Calculated properties

Crystal  Symmetry  Case  Functional  Remark  Result
the aqueous cleavage of the Zr-O bond of Zr(OH)F2-OZr(OH)3 (a cluster model of ZrO2) by H3PO4  -  3 further explicit waters, etchant at 1 mol/L, a path on which the metal first binds the new group  PBE0-D3(BJ)/SMD//B3LYP-D4  this method missed its lab check; the metal has fewer neighbors than in many solids, so may react far more easily than its film; the metal may hold too few waters; ωB97M-V's barriers on metals are below measured ones; forms with a further bridge, which can be much lower, were left out  Gibbs energy barrier at 25 °C (largest rise from the reactants or any minimum reached first) 52.6 kJ/mol; log10 of the Eyring rate per bond in s⁻¹ (25 °C, 1 mol/L of etchant) 3.6
gaseous Ge(allyl)Cl3  -  name: (allyl)trichlorogermane  G0W0@ωB97X-D3(BJ)//ωB97X-D3(BJ)  -  binding energy of occupied level 7 (counted from the highest, with levels of like energy grouped) 14.1 eV; binding energy of occupied level 8 (counted from the highest, with levels of like energy grouped) 14.7 eV; binding energy of occupied level 9 (counted from the highest, with levels of like energy grouped) 15.6 eV; binding energy of occupied level 10 (counted from the highest, with levels of like energy grouped) 16.8 eV; binding energy of occupied level 11 (counted from the highest, with levels of like energy grouped) 17.9 eV; binding energy of occupied level 12 (counted from the highest, with levels of like energy grouped) 19.3 eV
A-type La2O3  -  Si_La–O_i, charge 0, spin 1/2, about C1 symmetry, nucleus: Si with 4 O at 1.65 to 1.66 Å, part of the defect, 3.07 Å from the atom with the most spin  DD-PBE0 on HSE06 geometries  this charge is never the stable one; the isotropic part lacks core polarization  isotropic ²⁹Si hyperfine coupling a 16.3 MHz; axial ²⁹Si hyperfine coupling b (A∥ = a + 2b) -0.58 MHz
the gas-phase abstraction Cu(dmap)2 + OH → Cu(CH3N(CH3)CHCH(CH3)O)(dmap) + H2O  -  dmap: 1-dimethylamino-2-propoxide  ωB97M-V//ωB97X-D3(BJ)  this method missed its lab check on activation energies; spin-contaminated  activation enthalpy at 298 K (from separated reactants, singlet path) -9.7 kJ/mol
(101) surface of α-cristobalite SiO2 with 4.9 F/nm²  -  ligand transfer F* + Sn(CH3)4 → CH3* + SnF(CH3)3, which hands CH3 to a top Si atom (originally bonded to 3 O and 1 F), simulation cell with a 1.63 nm² cross-section parallel to the surface  ωB97M-V//r2SCAN+rVV10 with a CCSD(T) cluster correction  not checked against measurements  adsorption energy before reaction (negative if bound) -0.42 eV; reaction energy (from the separated reactants to the separated products) 0.37 eV; reaction energy (from the separated reactants to the adsorbed products, before desorption) -0.21 eV; desorption energy of the gaseous product 0.58 eV
gas-phase dissociative ionization e⁻ + W(CO)4(PMe3) → W(CO)3(PMe3) + CO⁺ + 2 e⁻  -  -  PBE0-D3(BJ)//ωB97X-D3(BJ)  not checked against measurements  thermochemical threshold energy at 0 K 16.09 eV
wurtzite ZnO (10-10) slab model (space group P63mc, 6 cation layers, no substrate)  -  2x1 cell, bare film, Mg-doped at 1 Zn sites, cell area 34 Å², dopants in the 2nd cation layer  r2SCAN on r2SCAN+rVV10 geometries  not checked against measurements  solution energy (taking up rock-salt MgO and giving off wurtzite ZnO) 0.204 eV per Mg; change on doping in the vacuum-level step (face near the dopants minus far face) 0.01 eV
AlN  -  Si_Al–V_N, net magnetization 1 μB (q = -1), 0 μB (q = -2), metastable geometry for q = -2  HISS  one charge is never the lowest (negative U); this method missed its lab check  transition level above valence band (-1/-2) 6.00 eV; transition level below conduction band (-1/-2) 0.62 eV
a-In–Ga–Zn–O with cation ratio In:Ga:Zn = 5:1:6  -  In atom (bonded to 6 O; 3.80 Å from the defect) at an O vacancy holding one H (charge -1; as H on metal; the missing O was bonded to 3 In and 1 Zn; nearest metals Zn at 1.7 Å, In at 1.9 Å, In at 2.7 Å, Zn at 3.1 Å and In at 3.2 Å)  LAK on r2SCAN geometries  such values missed their lab check, which had only other elements; a learned potential made the glass; metals trap two of the electrons, and in HSE06 such forms are almost never as stable as charge +1  quadrupole coupling C_Q of ¹¹⁵In 206 MHz
gas-phase insertion TaH3Cp2 + GeH2 → TaH2(GeH3)Cp2  -  -  transition-state theory with Eckart tunneling on PW6B95-D3(BJ)//ωB97X-D3(BJ)  the same calculation in ωB97M-V missed its lab check on rates; in ωB97M-V at 300 °C it's limited by collisions, so only an upper bound; overstated, as the saddle lies below the reactants; may be far slower at low pressure  log10 of the rate constant in cm³ molecule⁻¹ s⁻¹ (100 °C, high-pressure limit) -9.5; log10 of the rate constant in cm³ molecule⁻¹ s⁻¹ (200 °C, high-pressure limit) -9.5; log10 of the rate constant in cm³ molecule⁻¹ s⁻¹ (300 °C, high-pressure limit) -9.5; log10 of the rate constant in cm³ molecule⁻¹ s⁻¹ (400 °C, high-pressure limit) -9.4
GaAs  -  Zn_Ga–V_As, net magnetization 1 μB (q = +1), 0 μB (q = 0), metastable geometry for q = 0  HSE  one charge is never the lowest (negative U); from an extrapolated curve; such values missed their lab check  relaxation energy (charge +1, from the geometry of charge 0) 0.67 eV
As substituting for the Si of a Si dangling bond back-bonded to two N and one O, near the Si4O5N2/Si(001) interface  -  d_int = 1.9 Å (in a-Si4O5N2, from interface #1)  TASK  one site in one model; shallow levels aren't counted  stable charge across the gap of Si 0.00 e
AlF3···HBr precursor complex on the gas-phase protolysis pathway to AlBrF2 + HF  -  2S+1 = 1  PW6B95-D3(BJ)//ωB97X-D3(BJ)  not checked against measurements  enthalpy at 298 K relative to the separated reactants -46.5 kJ/mol
MgZnSe2  P-4m2  Na on Zn's site, an ordered alloy  r2SCAN+rVV10  -  Bader charge of the Na atom (defect charge -1) 0.82 e
rutile GeO2  P42/mnm  Cr on Ge's site, charge -1, spin 3/2, about D2h symmetry, nucleus: O with 2 Ge at 1.84 Å and 1 Cr at 1.96 Å, 1.96 Å from the atom with the most spin, mean of 2 alike  r2SCAN on HSE06 geometries  in a test radical the isotropic part was over 25% off the all-electron value  isotropic ¹⁷O hyperfine coupling a 2.60 MHz; axial ¹⁷O hyperfine coupling b (A∥ = a + 2b) -0.92 MHz
AlSc  Pm-3m  Ga diffusion by exchange with a vacancy, on the Al sublattice, in a pair with one Al vacancy  optB86b-vdW on r2SCAN geometries  the same calculation in r2SCAN missed its lab check; the whole cell distorts, so it may depend on the cell's size; an upper bound  activation energy of diffusion at a fixed vacancy concentration 2.41 eV
an O vacancy with added S near the interface of amorphous SiO2 on amorphous InGaZnO4  -  1.3 Å into the amorphous InGaZnO4 from interface 1  HSE  one site in one model; the passivant doesn't stay bonded at the defect; this method missed its lab check  isotropic S-33 hyperfine coupling of the atom with the most spin (charge state +5) 48.8 MHz
perovskite BaTiO3 with 2 La for Ba and 2 Ga for Ti in 8 formula units  -  one quasi-random cell, stress-free, space group Cm, pseudocubic axes a ≤ b ≤ c  GGA-PBEsol  not checked against measurements; includes local shifts around the defects  mean polar displacement of Ti along a 0.033 Å; mean polar displacement of Ti along b 0.060 Å; mean polar displacement of Ti along c 0.060 Å
2H-MoS2 (P63/mmc) with Re on 3.12% of the Mo sites (5.8×10²⁰ cm⁻³)  -  bulk layered crystal, periodic array of neutral dopants, at the undoped r2SCAN+rVV10 lattice, no spin-orbit coupling  LAK on r2SCAN+rVV10 geometries  not checked against measurements  energy of the conduction valley at K relative to the band edge (undoped host) 0.038 eV; change on doping in the energy of the conduction valley at K relative to the band edge -0.018 eV
hydroxylated bixbyite Y2O3(111) with 3.1×10¹⁴ cm⁻² bridging OH groups  -  reaction O-H* + ZnEt2 → O-ZnEt* + C2H6 (first ligand exchange), cell cross-section 1.94 nm² parallel to the surface  ωB97M-V//r2SCAN+rVV10  not checked against measurements  adsorption energy before reaction (negative if bound) -1.44 eV; reaction energy (from the separated reactants to the separated products) -1.21 eV; reaction energy (from the separated reactants to the adsorbed products, before desorption) -1.44 eV; desorption energy of the gaseous product 0.23 eV
the aqueous cleavage of the Si-N bond of Si(NH2)3-NH2 (a cluster model of silicon nitride) by NH3  -  3 further explicit waters, etchant at 1 mol/L, associative path  DLPNO-CCSD(T)/CBS//B3LYP-D4 plus ωB97M-V/SMD solvation  this method missed its lab check; ωB97M-V's Si-N barriers are far below those from measured etch rates  Gibbs energy barrier at 25 °C (largest rise from the reactants or any minimum reached first) 76.3 kJ/mol; log10 of the Eyring rate per bond in s⁻¹ (25 °C, 1 mol/L of etchant) -0.6
BaF2  Fm-3m  fluorite-type structure, in tension along [110], other stresses relaxed  r²SCAN  -  strain energy (at 15% tensile strain) 78.4 meV/atom
polar orthorhombic ZrO2 (Pca2₁) with C on 3.12% of anion sites, charge-compensated by vacancies on 3.12% of O sites  -  fully relaxed Zr32C2O60 supercell  GGA-PBEsol  -  mean static permittivity (at fixed strain) 28.2; static permittivity along the long axis a (at fixed strain) 23.6; static permittivity along b (at fixed strain) 29.7; static permittivity along the polar axis c (at fixed strain) 31.2
amorphous In-Ga-Zn oxide (In:Ga:Zn = 1:3:6)  -  O atom (neighbours Ga at 1.85 Å (which has 4 O), Zn at 1.97 Å (3 O), Zn at 2.04 Å (5 O), Zn at 2.21 Å (4 O); 2.92 Å from the defect) at an O vacancy (charge 0; the missing O was bonded to 1 Ga and 3 Zn; nearest metals Ga at 1.6 Å, Zn at 1.6 Å, Zn at 2.1 Å, Zn at 2.4 Å and Ga at 3.4 Å), 1 eV broadening, energy scale calibrated to ZnO's measured peak  r2SCAN with half a core hole  not checked against measurements; a learned potential made the glass  peak cross-section of the O K-edge absorption (1st of 4 peaks) 0.95 Mb; peak cross-section of the O K-edge absorption (2nd of 4 peaks) 0.98 Mb; peak cross-section of the O K-edge absorption (3rd of 4 peaks) 0.70 Mb; peak cross-section of the O K-edge absorption (4th of 4 peaks) 0.54 Mb
a-In–Ga–Zn–O with cation ratio In:Ga:Zn = 2:1:3  -  O atom (bonded to 2 In and 1 Ga at 1.83 to 2.13 Å), sample 3, generated by quenching, no defect introduced  r²SCAN  such values missed their lab check; a learned potential made the glass  quadrupole coupling C_Q of ¹⁷O 5.53 MHz; field-gradient asymmetry η 0.42
Ga2O3 (amorphous)  -  O atom (bonded to 3 Ga; 3.44 Å from the defect) (the higher in coupling of 2 such) at an O vacancy (charge +2; the missing O was bonded to 3 Ga; nearest metals Ga at 2.1 Å, Ga at 2.2 Å, Ga at 3.0 Å, Ga at 3.1 Å and Ga at 3.3 Å)  LAK on r2SCAN geometries  such values missed their lab check; a learned potential made the glass  quadrupole coupling C_Q of ¹⁷O 4.79 MHz
pristine molybdenum (110) substrate  -  C atom (bonded to O and Co) of intact adsorbed Co(CO)3(NO), surface coverage 0.89 nm⁻²  PBEsol ΔSCF on r2SCAN+rVV10 geometries  not checked against measurements  core-level C 1s binding-energy shift (relative to C bonded to O and Co in gaseous Co(CO)3(NO), after adding the adsorbate-free surface's work function) -3.23 eV
bare C54-TiSi2(001)  -  P atom (bonded to 2 Si and 2 Ti of the surface) of reacted PCl3 (split into P (on Si and Ti) and 3 × Cl (on Ti)), coverage 0.64 per nm²  r2SCAN on r2SCAN+rVV10 geometries  the thin slab distorts; the surface is metastable, as it has a lower form; other products may be lower  Bader charge of P (ground state) -1.37 e; Bader charge of P (with the core hole, counting its charge) -1.31 e; adsorbate's gain of Bader electrons with the core hole (which overstates the charge transfer) 0.95
amorphous In2O3  -  O atom (neighbours In at 2.06 Å (which has 4 O), In at 2.10 Å (5 O), In at 2.21 Å (6 O); 2.65 Å from the defect) at an O vacancy (charge +2; the missing O was bonded to 3 In; nearest metals In at 2.1 Å, In at 2.2 Å, In at 2.5 Å, In at 3.4 Å and In at 3.8 Å), 1 eV broadening, energy scale calibrated to ZnO's measured peak  LAK with a full core hole on r2SCAN geometries  not checked against measurements; a learned potential made the glass  peak cross-section of the O K-edge absorption (1st of 2 peaks) 0.92 Mb; peak cross-section of the O K-edge absorption (2nd of 2 peaks) 0.56 Mb
the aqueous equilibrium [La(C2H7O7P2)(H2O)7]²⁺ ⇌ [La(C2H6O7P2)(H2O)6]⁺ + H2O + H⁺  -  ligand, in any protonation state: 1-hydroxyethane-1,1-diphosphonate  r2SCAN-D4/SMD//B3LYP-D4 with no outer waters and a literature proton hydration energy  the same calculation in ωB97M-V/SMD missed its lab check; the method's mean absolute error on like measurements is 4.0 log units  pKa at 25 °C -0.3
GaN  -  Mn_Ga–H_i, charge +1, spin 2, about Cs symmetry, nucleus: N with 4 Ga at 1.98 to 2.02 Å and 1 Mn at 2.43 Å, 2.43 Å from the atom with the most spin  HSE  -  net p spin on the atom (in its PAW sphere) 0.042 electrons
ordered Hf0.5Zr0.5O2  Pc  point defect Cr_Hf, polar orthorhombic phase, Hf/Zr in alternating (001) planes, q = 0, S = 1, approx. C1 symmetry  PBEsol on HSE06 geometries  -  net spin on all the Cr atoms 1.93 electrons; net spin on all the Hf atoms 0.01 electrons; net spin on all the O atoms 0.02 electrons; net spin on all the Zr atoms 0.03 electrons